Calculated properties

* amorphous In-Zn oxide (In:Zn = 2:1), Zn atom (neighbours O at 1.97, 1.97, 1.99 and 2.04 Å; nearest metal In at 2.93 Å), defect-free, quenched sample 8: LAK ΔSCF on r²SCAN geometries (remark: not checked against measurements; a learned potential made the glass) core-level Zn 2p binding-energy shift (relative to its element's mean in the defect-free film) 0.27 eV
* amorphous gallium-zinc oxide (1:2 Ga:Zn), Zn atom (with a share of the trapped electrons; neighbours O at 1.92, 2.03 and 2.25 Å; nearest metal Ga at 2.37 Å; 2.36 Å from the defect) at interstitial H (charge -1; as a hydroxyl; nearest metals Zn at 2.3 Å, Zn at 2.4 Å, Zn at 2.4 Å, Zn at 2.7 Å and Ga at 2.9 Å): HSE06 ΔSCF on r²SCAN geometries (remark: not checked against measurements; a learned potential made the glass; it may ionize in a larger cell; metals trap two of the electrons, and in HSE06 such forms are almost never as stable as charge +1; includes a lasting rearrangement of the glass; without the cell's charged background, about 0.2 eV higher per unit of positive charge) core-level Zn 2p binding-energy shift (relative to its element's mean in the defect-free film) -0.27 eV
* amorphous indium gallium zinc oxide with an atomic ratio of In:Ga:Zn = 2:3:1, metal with a share of the trapped electrons at interstitial H (charge -1; with two electrons trapped on metals): r²SCAN ΔSCF (remark: not checked against measurements; a learned potential made the glass; without the cell's charged background, about 0.2 eV higher per unit of positive charge; some sites may ionize in a larger cell; some sites include a lasting rearrangement of the glass; most sites are probably less stable than at charge +1) core-level Zn 2p binding-energy shift (relative to its element's mean in the defect-free film, mean over 4 sites where that is Zn) -0.37 eV, core-level Zn 2p binding-energy shift (relative to its element's mean in the defect-free film, lowest of 4 sites where that is Zn) -0.64 eV, core-level Zn 2p binding-energy shift (relative to its element's mean in the defect-free film, highest of 4 sites where that is Zn) 0.21 eV
* amorphous gallium-zinc oxide (2:1 Ga:Zn), Zn atom (neighbours O at 1.94, 2.02 and 2.10 Å; H at 1.63 Å; nearest metal Ga at 2.86 Å; 1.63 Å from the defect) at an O vacancy holding two H (charge +2; as one H on metal and a hydroxyl; the missing O was bonded to 2 Ga and 2 Zn; nearest metals Ga at 1.9 Å, Zn at 1.9 Å, Ga at 2.4 Å, Zn at 2.5 Å and Zn at 3.3 Å): HSE06 ΔSCF on r²SCAN geometries (remark: not checked against measurements; a learned potential made the glass; without the cell's charged background, about 0.2 eV higher per unit of positive charge) core-level Zn 2p binding-energy shift (relative to its element's mean in the defect-free film) 0.53 eV
* amorphous Al2O3 on amorphous In3GaZn2O8, Zn atom (bonded to 3 O at 1.92 to 2.06 Å, 1 Zn at 2.44 Å and 1 In at 2.95 Å; 1.5 Å from the defect's centre; 5.4 Å into the amorphous In3GaZn2O8 from the interface) at an O vacancy (charge 0; 5.2 Å into the amorphous In3GaZn2O8 from the interface) in a stack: r²SCAN ΔSCF on HSE06 geometries (remark: atoms' shifts narrowly missed their lab check; one small model of the interface) core-level Zn 2p binding-energy shift (relative to the same atom without the defect) 0.05 eV
* amorphous indium-zinc oxide (1:5 In:Zn), Zn atom (neighbours O at 1.95, 1.96 and 2.03 Å; H at 1.68 Å; nearest metal Zn at 2.98 Å; 1.68 Å from the defect) at an O vacancy holding one H (charge +1; as H on metal; the missing O was bonded to 2 In and 2 Zn; nearest metals Zn at 1.9 Å, In at 2.2 Å, In at 2.4 Å, Zn at 2.7 Å and Zn at 3.6 Å): LAK ΔSCF on r²SCAN geometries (remark: not checked against measurements; a learned potential made the glass; without the cell's charged background, about 0.2 eV higher per unit of positive charge) core-level Zn 2p binding-energy shift (relative to its element's mean in the defect-free film) 0.10 eV
* amorphous indium-zinc oxide (1:3 In:Zn), Zn atom (neighbours O at 1.94, 1.96 and 1.97 Å; H at 1.69 Å; nearest metal Zn at 2.66 Å; 1.69 Å from the defect) at an O vacancy holding two H (charge 0; as two H on metals; the missing O was bonded to 1 In and 3 Zn; nearest metals In at 2.0 Å, Zn at 2.1 Å, Zn at 2.1 Å, Zn at 2.3 Å and In at 3.3 Å): r²SCAN ΔSCF (remark: not checked against measurements; a learned potential made the glass) core-level Zn 2p binding-energy shift (relative to its element's mean in the defect-free film) -0.27 eV
* monoclinic gallium oxide, Zn_Ga–S_O center, charge +1, on the O site with 3 Ga at 1.84 to 1.94 Å and the Ga site with 6 O at 1.94 to 2.07 Å, atom: Zn with 5 O at 1.96 to 2.14 Å and 1 S at 2.65 Å, part of the defect: HSE06 ΔSCF on r²SCAN geometries (remark: such values missed their lab check, which had only other elements) core-level Zn 2p binding-energy shift (relative to Zn on Ga's site at charge -1) 1.13 eV
* amorphous indium gallium zinc oxide with an atomic ratio of In:Ga:Zn = 1:3:6, Zn atom (neighbours O at 1.90, 1.93 and 2.08 Å; H at 1.68 Å; nearest metal Ga at 3.05 Å; 1.68 Å from the defect) at an O vacancy with one H 4.0 Å away (charge -1; as H on metal; the missing O was bonded to 2 Ga and 2 Zn; the metals nearest to the vacant site are Ga at 1.3 Å, Zn at 1.8 Å, Zn at 2.0 Å, Zn at 3.1 Å and Ga at 3.6 Å): HSE06 ΔSCF on r²SCAN geometries (remark: not checked against measurements; a learned potential made the glass; metals trap two of the electrons, and in HSE06 such forms are almost never as stable as charge +1; includes a lasting rearrangement of the glass; without the cell's charged background, about 0.2 eV higher per unit of positive charge) core-level Zn 2p binding-energy shift (relative to its element's mean in the defect-free film) -0.36 eV
* amorphous indium-zinc oxide (5:1 In:Zn), Zn atom (neighbours O at 1.98, 1.98, 2.00 and 2.04 Å; nearest metal In at 3.10 Å; 2.34 Å from the defect) at interstitial H (charge +1; as a hydroxyl; nearest metals Zn at 2.3 Å, Zn at 2.3 Å, In at 2.5 Å, In at 2.6 Å and In at 2.7 Å): LAK ΔSCF on r²SCAN geometries (remark: not checked against measurements; a learned potential made the glass; without the cell's charged background, about 0.2 eV higher per unit of positive charge) core-level Zn 2p binding-energy shift (relative to its element's mean in the defect-free film) 0.49 eV
* low-density non-crystalline InGaZnO4 (mass density 5.24 g/cm³), Zn atom (neighbours O at 1.94, 1.98 and 2.16 Å; H at 1.60 Å; nearest metal Zn at 2.86 Å; 1.6 Å from the defect) at an O vacancy with one H 2.8 Å away (charge -1; as H on metal; the missing O was bonded to 2 Ga and 2 Zn; the metals nearest to the vacant site are Ga at 1.5 Å, Ga at 1.6 Å, Zn at 2.5 Å, Zn at 2.8 Å and Ga at 3.6 Å): LAK ΔSCF on r²SCAN geometries (remark: not checked against measurements; a learned potential made the glass; metals trap two of the electrons, and in HSE06 such forms are almost never as stable as charge +1; without the cell's charged background, about 0.2 eV higher per unit of positive charge) core-level Zn 2p binding-energy shift (relative to its element's mean in the defect-free film) -0.47 eV
* amorphous In-Zn oxide (In:Zn = 1:2), Zn atom (with a share of the trapped electrons; neighbours O at 2.00, 2.08 and 2.24 Å; nearest metal Zn at 2.44 Å; 1.53 Å from the defect) at an O vacancy (charge 0; the missing O was bonded to 3 Zn; nearest metals Zn at 1.5 Å, Zn at 1.7 Å, Zn at 1.7 Å, Zn at 2.9 Å and Zn at 3.2 Å): HSE06 ΔSCF on r²SCAN geometries (remark: not checked against measurements; a learned potential made the glass) core-level Zn 2p binding-energy shift (relative to its element's mean in the defect-free film) 0.31 eV
* amorphous indium gallium zinc oxide with an atomic ratio of In:Ga:Zn = 5:1:3, Zn atom (with a share of the trapped electrons; neighbours O at 2.01, 2.03 and 2.04 Å; nearest metal Zn at 2.66 Å; 1.55 Å from the defect) at an O vacancy (charge 0; the missing O was bonded to 2 In and 2 Zn; nearest metals Zn at 1.6 Å, Zn at 1.7 Å, In at 2.0 Å, In at 2.3 Å and Ga at 3.3 Å): LAK ΔSCF on r²SCAN geometries (remark: not checked against measurements; a learned potential made the glass; the structure isn't a minimum in HSE06) core-level Zn 2p binding-energy shift (relative to its element's mean in the defect-free film) 0.47 eV
* amorphous indium gallium zinc oxide with an atomic ratio of In:Ga:Zn = 2:1:2, Zn atom (neighbours O at 1.94, 1.98, 2.04 and 2.18 Å; nearest metal In at 3.04 Å; 2.11 Å from the defect) at an O vacancy (charge +2; the missing O was bonded to 2 In, 1 Ga and 1 Zn; nearest metals Ga at 1.6 Å, Zn at 2.1 Å, In at 2.6 Å, In at 2.8 Å and Zn at 3.4 Å): HSE06 ΔSCF on r²SCAN geometries (remark: not checked against measurements; a learned potential made the glass; without the cell's charged background, about 0.2 eV higher per unit of positive charge) core-level Zn 2p binding-energy shift (relative to its element's mean in the defect-free film) 0.46 eV
* amorphous gallium-zinc oxide (5:1 Ga:Zn), Zn atom (with a share of the trapped electrons; neighbours O at 1.93, 2.00 and 2.12 Å; nearest metal Ga at 2.58 Å; 1.67 Å from the defect) at an O vacancy with one H 2.4 Å away (charge -1; as H on metal; the missing O was bonded to 2 Ga and 1 Zn; the metals nearest to the vacant site are Ga at 1.5 Å, Zn at 1.7 Å, Ga at 2.1 Å, Ga at 2.6 Å and Ga at 2.9 Å): HSE06 ΔSCF on r²SCAN geometries (remark: not checked against measurements; a learned potential made the glass; metals trap two of the electrons; without the cell's charged background, about 0.2 eV higher per unit of positive charge) core-level Zn 2p binding-energy shift (relative to its element's mean in the defect-free film) -0.51 eV
* amorphous indium gallium zinc oxide with an atomic ratio of In:Ga:Zn = 2:1:1, Zn atom (neighbours O at 1.90, 1.92 and 2.15 Å; H at 1.70 Å; nearest metal In at 2.88 Å; 1.7 Å from the defect) at an O vacancy holding one H (charge -1; as H on metal; the missing O was bonded to 3 In and 1 Zn; nearest metals Zn at 1.7 Å, In at 1.9 Å, In at 2.0 Å, In at 2.4 Å and Ga at 3.7 Å): LAK ΔSCF on r²SCAN geometries (remark: not checked against measurements; a learned potential made the glass; it may ionize in a larger cell; metals trap two of the electrons, and in HSE06 such forms are almost never as stable as charge +1; without the cell's charged background, about 0.2 eV higher per unit of positive charge) core-level Zn 2p binding-energy shift (relative to its element's mean in the defect-free film) -0.10 eV